{"compound": "(101) tetragonal Ho3PON4 surface", "space_group": "I4/mcm", "method": "r2SCAN+rVV10", "remark": "4f levels left out", "EA (semi-local DFT) [eV]": 2.78, "IE (semilocal DFT) [eV]": 4.81}
{"compound": "GaAl3Ge4As4O24", "space_group": "Pmm2", "system": "(110) surface", "method": "r2SCAN+rVV10", "EA (semi-local DFT) [eV]": 6.07, "IE (semilocal DFT) [eV]": 8.61}
{"compound": "(11-20) rhombohedral Ge4TeSe3 surface", "space_group": "R3m", "method": "r2SCAN+rVV10", "EA (semi-local DFT) [eV]": 4.26, "IE (semilocal DFT) [eV]": 4.47}
{"compound": "Cs8Li5Cu3Te8", "space_group": "Pm", "system": "(100) surface", "method": "r2SCAN+rVV10", "remark": "about 1.2 eV less on a face of like energy", "EA (semi-local DFT) [eV]": 1.07, "IE (semilocal DFT) [eV]": 2.70}
{"compound": "(001) monoclinic SrCaO4 surface", "space_group": "C2/m", "method": "r²SCAN", "remark": "from the mean of two faces 0.5 eV apart", "EA (semi-local DFT) [eV]": 1.41, "IE (semilocal DFT) [eV]": 4.95}
{"compound": "Ca3MoO6", "space_group": "R-3", "system": "(11-20) surface", "method": "r2SCAN+rVV10", "remark": "from the mean of two faces 0.7 eV apart; about 0.6 eV less on a face of like energy", "EA (semi-local DFT) [eV]": 2.50, "IE (semilocal DFT) [eV]": 5.48}
{"compound": "Ga2Al4O9", "space_group": "P-3c1", "system": "(0001) surface", "method": "r²SCAN", "EA (semi-local DFT) [eV]": 1.15, "IE (semilocal DFT) [eV]": 6.72}
{"compound": "(100) monoclinic WZn3O6 surface", "space_group": "C2/c", "method": "r2SCAN+rVV10", "remark": "about 0.4 eV more on a face of like energy", "EA (semi-local DFT) [eV]": 3.59, "IE (semilocal DFT) [eV]": 6.47}
{"compound": "(110) tetragonal ZnCd3Te4 surface", "space_group": "I-42m", "method": "r2SCAN+rVV10", "EA (semi-local DFT) [eV]": 4.05, "IE (semilocal DFT) [eV]": 5.45}
{"compound": "(100) monoclinic BiTeO3I surface", "space_group": "P21/c", "method": "r2SCAN+rVV10", "EA (semi-local DFT) [eV]": 3.76, "IE (semilocal DFT) [eV]": 6.49}
{"compound": "(102) orthorhombic BiYO4 surface", "space_group": "Pbcm", "method": "r2SCAN+rVV10", "remark": "the crystal distorts in a learned potential", "EA (semi-local DFT) [eV]": 5.95, "IE (semilocal DFT) [eV]": 7.53}
{"compound": "AgIn3P2Se2", "space_group": "P-4m2", "system": "(001) surface", "method": "r2SCAN+rVV10", "EA (semi-local DFT) [eV]": 4.66, "IE (semilocal DFT) [eV]": 5.21}
{"compound": "(001) monoclinic Dy3CdO2B2H8Br4F surface", "space_group": "Pm", "method": "r2SCAN+rVV10", "remark": "4f levels left out", "EA (semi-local DFT) [eV]": 3.52, "IE (semilocal DFT) [eV]": 7.50}
{"compound": "(110) cubic Ga7InAs8 surface", "space_group": "F-43m", "method": "r2SCAN+rVV10", "EA (semi-local DFT) [eV]": 4.36, "IE (semilocal DFT) [eV]": 5.10}
{"compound": "TlGeAsO6", "space_group": "P321", "system": "(11-21) surface", "method": "r2SCAN+rVV10", "EA (semi-local DFT) [eV]": 6.71, "IE (semilocal DFT) [eV]": 7.95}
{"compound": "(001) orthorhombic NbS8P2 surface", "space_group": "Cmce", "method": "r2SCAN+rVV10", "EA (semi-local DFT) [eV]": 4.06, "IE (semilocal DFT) [eV]": 5.61}
{"compound": "(010) monoclinic ZnMg2Te3 surface", "space_group": "Cc", "method": "r2SCAN+rVV10", "EA (semi-local DFT) [eV]": 3.32, "IE (semilocal DFT) [eV]": 5.92}
{"compound": "(100) tetragonal VPtO4 surface", "space_group": "I41md", "method": "r2SCAN+rVV10", "EA (semi-local DFT) [eV]": 5.52, "IE (semilocal DFT) [eV]": 6.22}
{"compound": "(112) tetragonal Rh2ScYTe2 surface", "space_group": "P-4m2", "method": "r2SCAN+rVV10", "remark": "about 0.3 eV more on a face of like energy", "EA (semi-local DFT) [eV]": 2.73, "IE (semilocal DFT) [eV]": 3.49}
{"compound": "(001) monoclinic MgLi3Cs4SbTe3 surface", "space_group": "P21/m", "method": "r2SCAN+rVV10", "EA (semi-local DFT) [eV]": 0.22, "IE (semilocal DFT) [eV]": 1.77}
{"compound": "(0001) A-type yttrium oxide surface", "space_group": "P-3m1", "method": "r²SCAN", "EA (semi-local DFT) [eV]": 1.76, "IE (semilocal DFT) [eV]": 6.44, "observed": "Y2O3 (Ia-3): electron affinity = 1.84 eV"}
{"compound": "(0001) rhombohedral Al2Ga2Ge4TeSe3 surface", "space_group": "R3m", "method": "r2SCAN+rVV10", "remark": "from the mean of two unlike faces", "EA (semi-local DFT) [eV]": 3.97, "IE (semilocal DFT) [eV]": 4.54}
{"compound": "BeTe", "space_group": "F-43m", "system": "(110) surface", "method": "r2SCAN+rVV10", "EA (semi-local DFT) [eV]": 3.13, "IE (semilocal DFT) [eV]": 5.44}
{"compound": "(010) orthorhombic K3CsSi2As4 surface", "space_group": "Pmma", "method": "r2SCAN+rVV10", "remark": "the crystal distorts in a learned potential", "EA (semi-local DFT) [eV]": 1.49, "IE (semilocal DFT) [eV]": 2.38}